First-principles data

According to r²SCAN, a Ga atom (neighbours O at 1.77, 1.86, 1.86 and 1.88 Å; nearest metal Ga at 3.02 Å) in reduced-density amorphous InGaZnO4 (ρ = 5.53 g cm⁻³) (defect-free, melt-quenched sample 7) (remark: not checked against measurements; a learned potential made the glass) has a Ga 1s XPS binding energy shift (initial-state approximation) referenced to the mean of all Ga sites in the defect-free film of -0.22 eV.

According to r²SCAN, a Ga atom (bonded to 4 O; 2.55 Å from the defect) at interstitial H (charge +1; as a hydroxyl; nearest metals Ga at 2.3 Å, Ga at 2.4 Å, Ga at 2.5 Å, In at 3.1 Å and In at 3.2 Å) in amorphous In-Ga oxide (In:Ga = 1:5) (remark: not checked against measurements; a learned potential made the glass; without the cell's charged background, about 0.2 eV higher per unit of positive charge; with the core hole its sign may differ) has a Ga 1s XPS binding energy shift (initial-state approximation) referenced to the mean of all Ga sites in the defect-free film of 0.17 eV and an initial-state Ga 1s core-level binding energy shift relative to the same atom in the defect-free structure of 0.14 eV.

At the r²SCAN level, a Ga atom (bonded to 4 O; 3.03 Å from the defect) at an O vacancy holding one H (charge +1; as H on metal; the missing O was bonded to 3 Ga; nearest metals Ga at 1.8 Å, Ga at 2.0 Å, Ga at 2.3 Å, Ga at 3.1 Å and Ga at 3.2 Å) in amorphous Ga2O3 (remark: not checked against measurements; a learned potential made the glass; without the cell's charged background, about 0.2 eV higher per unit of positive charge; with the core hole its sign may differ) shows a Ga 1s XPS binding energy shift (initial-state approximation) referenced to the mean of all Ga sites in the defect-free film of 0.22 eV and an initial-state Ga 1s core-level binding energy shift relative to the same atom in the defect-free structure of -0.05 eV.

At the r²SCAN level, a Ga atom (bonded to 4 O; 3.73 Å from the defect) at interstitial H (charge -1; as H on metal; nearest metals In at 1.8 Å, In at 2.0 Å, Ga at 2.8 Å, In at 3.0 Å and Ga at 3.7 Å) in non-crystalline In-Ga oxide of metal composition In:Ga = 3:1 (remark: not checked against measurements; a learned potential made the glass; usually not the lowest form at this charge; without the cell's charged background, about 0.2 eV higher per unit of positive charge; with the core hole its sign may differ) shows a Ga 1s XPS binding energy shift (initial-state approximation) referenced to the mean of all Ga sites in the defect-free film of -0.46 eV and an initial-state Ga 1s core-level binding energy shift relative to the same atom in the defect-free structure of -0.07 eV.